Computed values

1. Co-Pd-Ni compound CoPdNi4 [C2/m, #12], [100] axis strained by +3%, remaining dimensions unchanged: hybrid DFT (HSE06) (remark: doubtful: the cells may be in different spin or electronic states, so their differences needn't come from the stated change) total magnetic moment per atom 0.98 μB per atom